Calculated properties

Sc2Se3 (space group C2/c)
functional: PBEsol
cell volume per atom: 23.3 Å3/atom

Na4Fr4Te3Se (space group I4mm)
functional: r2SCAN
harmonic mean of the directional hole effective masses: 0.966 m₀
largest normal-mode wavenumber at the simulation cell's Brillouin-zone center: 185.0 cm-1
energy of mixing ΔE_mix (reference states: FrNaTe and FrNaSe, both in space group P4/nmm): 7.276 meV per atom

InGa3P3Sb (space group P3m1)
functional: PET-MAD-S 1.6 (machine-learned potential)
incompressibility: 66 GPa

TaV3Ga4 intermetallic (space group Cm)
functional: PBEsol
remark: doubtful: the cells may differ in a second way, such as a distortion that only some of them made, so their differences needn't come from the stated change
largest normal-mode wavenumber at the simulation cell's Brillouin-zone center: 295.2 cm-1